Simulation summary

[r2SCAN+rVV10] SbOCl (No. 148): incompressibility = 12 GPa
[r2SCAN+rVV10] RhPS (No. 146): mean atomic volume = 15.0 Å³ per atom
[DFT (r2SCAN)] RuOsBe2Ge2 (P4mm): theoretical band-gap energy = 0.25 eV
[Meep, on r2SCAN+U with the gap of HSE06] TiGeVO6 (No. 113): ER of the wire-grid polarizer (WGP) at 193 nm = 56.1 dB
[r2SCANh] Na2W2O7 (No. 5): theoretical direct band gap = 4.61 eV, ρ_calc = 5.62 g/cm3
[DFT (r2SCAN)] Fe8NiPd3 (P4/mmm), (110) surface: surface energy σ = 2.12 J m-2
[HSEsol] La2Ti4O11 (No. 4): ΔHf = -3.39 eV/atom
[ensemble Monte Carlo (on r2SCAN's valleys corrected by HSE06)] YAg3Te3 (No. 148), bands: hse06, direction: fastest, kelvin: 300, field: 100, length: 50: average electron velocity over the first 50 nm at 100 kV/cm = 0.28 10⁷ cm/s, Monte Carlo electron mobility along the field = 430 cm²/(V s)